We ran r2SCAN+D3(BJ) on the (010) surface of Cs2AuCdO (P21/m) (9.7 Å film) and found that its ionization potential (IP) is 2.43 eV. When the (001) surface plane of AgAs₂ (P2₁/c, monoclinic) (t_film = 11.6 Å) is calculated with mTASK, the ionization potential (IP) is 4.67 eV. When a sheet of NaSnBr3 (Cmc21) (1 layer) is calculated with rVV10, the ionization potential (IP) is 6.58 eV. When a thin (11-20)-oriented layer of Cs₄KH₅ (thickness ≈ 9 Å, indices referred to the ordered cell) is calculated with PBEsol+D3(BJ), the ionization potential (IP) is 2.57 eV. We ran HSE06+D3 on a two-dimensional structure of Bi₂Sb₂Se₃Te₃ (P2/m, monoclinic) (2 monolayers) and found that its ionization potential (IP) is 5.40 eV. We ran optB86b-vdW on the (010) surface plane of alpha-lithium azide (t_film = 6.6 Å) and found that its ionization potential (IP) is 6.16 eV. We ran DFT (r2SCAN) on a sheet of ScInSb6Se8Te4 (remark: doubtful) and found that its ionization potential (IP) is 5.78 eV. When the (100) surface plane of rubidium hydrogen sulfide (Cmcm, orthorhombic) (t_film = 4.9 Å) is calculated with DFT (r2SCAN), the ionization potential (IP) is 4.69 eV. When the (11-20) surface plane of Ga₃NPSb (P3m1, trigonal) (t_film = 5.6 Å) is calculated with v2-sregTM, the ionization potential (IP) is 4.96 eV. When a neutral Se vacancy in a sheet of CaMgP2Se6 (30-atom cell) is calculated with DFT (r2SCAN) (remark: doubtful), the ionization potential (IP) is 6.51 eV. When a two-dimensional structure of La₂SnI₂ (P-3m1, trigonal) (3 monolayers) is calculated with vdW-DF3-opt2, the ionization potential (IP) is 4.67 eV. We ran DFT-PBEsol on the (100) surface of CaZrV2O8 (I-4m2) (3.5 Å film) and found that its ionization potential (IP) is 7.13 eV.